monoclinic P21/c ZrO2 with 3.12% cation-site Ca doping and 1.56% of O sites vacant for charge compensation (epitaxially strained to the (001) plane of the polar phase at +1% biaxial strain, in its own lowest-energy orientation, single Zr31CaO63 SQS) was studied in HSE06 on r2SCAN+rVV10 geometries (remark: not checked against measurements), where its highest occupied state relative to that of the polar Pca2_1 film (anion alignment) equals -0.07 eV and its conduction band edge relative to that of the polar Pca21 film, with levels aligned at the anions equals 0.16 eV.